First-principles data

Compound, System, Method, Remark, Quadrupole coupling C_Q of ¹⁷O [MHz], Field-gradient asymmetry η
InGaZnO4 in a low-density amorphous state at 5.53 g/cm³, "O atom (bonded to 1 In and 2 Zn; 3.22 Å from the defect) at an O vacancy holding one H (charge +1; as H on metal; the missing O was bonded to 1 In, 2 Ga and 1 Zn; nearest metals Ga at 1.7 Å, In at 2.5 Å, Ga at 2.6 Å, Zn at 2.7 Å and Ga at 3.4 Å)", r2SCAN meta-GGA, such values missed their lab check; a learned potential made the glass, 5.50, 0.27